Calculated properties

r²SCAN+rVV10 predicts that neutral antisite Se on the Te sublattice (SeTe) (next to 2 Mo and 1 W) in a sheet of Mo2WSe3Te3 (27 atoms per supercell, pure elements as reference) (remark: doubtful: it includes the strain energy of another functional's geometry) has a defect formation enthalpy ΔHf of -0.81 eV.
HSE06 predicts that C substituting for N (next to 6 Nb) in Nb3MoN4 in P-6m2 (1 in 16) has a DOS near EF (about ±0.4 eV) of 0.220 states/eV per atom.
SCAN predicts that MgCd4Se2Te3 in R3m has a calculated Eg^dir of 0.676 eV.
r2SCAN gives Hg2Cd3Te5 in Imm2 a mh* (harmonic average over directions) of 0.119 m_e.
vdW-DF2 predicts that face-centered cubic Au has a DOS near EF (about ±0.4 eV) of 0.286 states/eV per atom.
HSE06 predicts that Sn substituting for Te (SnTe) in zinc-blende ZnTe (on 1 of 16 sublattice sites) (remark: doubtful) has a calculated widest band gap in the vicinity of the Fermi level of 1.194 eV, a net spin magnetic moment per cell of 2 μ_B and a maximum site-projected spin moment of 0.450 μ_B. As measured, undoped ZnTe (sphalerite, F-43m) has a band gap of 2.25 eV (at Γ).
AM05 gives Hg substituting for Al (HgAl) (next to 12 Al) in Al4Cu2Ag in R-3m (on 1 of 16 sublattice sites) a DOS near EF (about ±0.4 eV) of 0.282 states/eV per atom.
SevenNet-l3i5 (machine-learned potential) gives MgK2H4(0 0 1) in I4/mmm (thickness t = 13.4 Å) a surface energy γ of 0.13 J/m^2.
MACE-MPA-0 (machine-learned potential) gives In3Mg4 in Immm (remark: without LO-TO splitting) a highest optical phonon frequency at Γ of 198 cm⁻¹.
r2SCAN gives a neutral O vacancy (site 1 of 3) in Ca2CoTeO6 in P21/c (40-atom cell) a net spin magnetic moment per cell of 12 μ_B and a maximum site-projected spin moment of 2.606 μ_B.
r2SCAN predicts that the neutral O vacancy (VO) (site 1 of 4) in KSO4 in P-1 (24 atoms/cell) has a mean outward NN displacement Δr around the defect of 0.604 Å and a displacement d_max of the most displaced host atom of 0.992 Å.
PBEsol gives a neutral interstitial N atom (N_i) in ZnIr4La2Ge3 in P-4m2 (30 atoms per supercell, pure elements as reference) a defect formation enthalpy ΔHf of 0.67 eV.
rev-vdW-DF2 predicts that PtSeTe in P-3m1 has a DOS near EF (about ±0.2 eV) of 0.361 states/eV per atom.
HSE06 predicts that neutral antisite S on the Te sublattice (STe) (site 1 of 5) in Zn6STe5 in Pm (24 atoms/cell) has a calculated widest band gap in the vicinity of the Fermi level of 1.682 eV and a calculated energy gap between occupied and unoccupied states of 1.682 eV.
HSE06 predicts that Au substituting for Cd (AuCd) in NaCl-type CdSe (on 1 of 16 sublattice sites) (remark: doubtful: it includes the strain energy of another functional's geometry) has a substitutional energy of 1.80 eV.
PBEsol predicts that Ca substituting for Sr (CaSr) (3-fold site) in Bi3Sr5 in P63/mcm (on 1 of 20 sublattice sites) has a substitutional energy of 0.12 eV.
r2SCAN predicts that neutral antisite P on the As sublattice (PAs) (next to 2 Al and 2 Ga) in Al3Ga4P4As3 in Cm (42 atoms/cell) has a calculated widest band gap in the vicinity of the Fermi level of 1.804 eV and a calculated energy gap between occupied and unoccupied states of 1.804 eV.
HISS predicts that a sheet of AgCoCl3 in Cmc21 (2 layers) (remark: not the ground state) has a maximum site-projected spin moment of 2.691 μ_B.
HSE06 predicts that Se substituting for O (SeO) (site 2 of 2) in a sheet of Co2TeO3Cl2 (on 1 of 12 sublattice sites) (remark: doubtful) has a VBM depth below vacuum of 7.81 eV.
MACE-MPA-0 (machine-learned potential) gives Au substituting for Mg (AuMg) in åkermanite (MgCa2Si2O7) (on 1 of 4 sublattice sites) a substitutional energy of 6.81 eV.
HSE06 gives In substituting for Au (InAu) (site 2 of 3) in Ga3AgAu4La2 in C222 (on 1 of 12 sublattice sites) a DOS near EF (about ±0.4 eV) of 0.449 states/eV per atom.
HSE12 gives GaNa3I4(1 0 0) in I4/mmm (thickness t = 9.6 Å) a calculated energy gap of 3.38 eV.
r2SCAN gives P substituting for Se in Zn4SeTe3 in P-43m (1 in 4) (remark: doubtful) a substitutional energy of 1.65 eV.
HSE06 predicts that the neutral Sc vacancy (VSc) (site 3 of 4) in TiHfSc4O10 in Cm (48 atoms/cell) has a calculated widest band gap in the vicinity of the Fermi level of 2.622 eV, a calculated energy gap between occupied and unoccupied states of 0.187 eV, a net spin magnetic moment per cell of 3 μ_B and a maximum site-projected spin moment of 0.812 μ_B.
PBEsol gives Fe6MgGe6(10-11) in P6/mmm (thickness t = 3.8 Å) a nearest-neighbor distance averaged over all atoms of 2.347 Å, a slab thickness between the outermost nuclei of 4.372 Å and a shortest interatomic distance d_min of 2.284 Å.
HSE06 predicts that Ba4Hg2AsP3 in Cm has a calculated energy gap of 0.83 eV.
EAM (force field) gives FeCo(0 1 0) in Cmme (thickness t = 7.9 Å) a surface energy γ of 1.75 J/m^2.
r²SCAN+rVV10 gives Co substituting for Nb (CoNb) in Nb2O5 in P-1 (on 1 of 8 sublattice sites) a net spin magnetic moment per cell of 4 μ_B and a maximum site-projected spin moment of 2.232 μ_B.
r2SCAN gives a neutral Ca self-interstitial (Ca_i) in YMg5Ca2 in I4/mmm (32 atoms/cell) a displacement d_max of the most displaced host atom of 3.047 Å.
r2SCAN predicts that MnSbO4 in P2/c has a mean atomic volume of 10.9 Å3/atom.
LDA predicts that C substituting for N (CN) (site 7 of 8) in Nb3Ta4ZrN8 in P3m1 (x_C = 12.5%) has a DOS near EF (about ±0.4 eV) of 0.289 states/eV per atom.
r2SCAN gives Ag2RhF8(1 0 0) in C2/m (thickness t = 14.5 Å) a maximum site-projected spin moment of 0.974 μ_B.